Calculated properties

Task: estimate the HSE06 (partly with r²SCAN force constants) + T-matrix and Boltzmann transport result for an yttrium-for-silicon substitution (Y_Si) in 3C-SiC (1 × 10^20 defects per cm^3, each with charge +1 and 2 unpaired electrons, no phonon scattering by free carriers) (remark: the same calculation in r2SCAN missed its lab check on dopants that give free carriers; the defect's scattering is probably a little low; leaves out scattering by the defect's spin or reorientation; may not be converged in the phonon mesh; from a small supercell, whose images affect the defect strongly).
Answer: lattice thermal conductivity κL at room temperature including only the force-constant perturbation of the defect 198 W/mK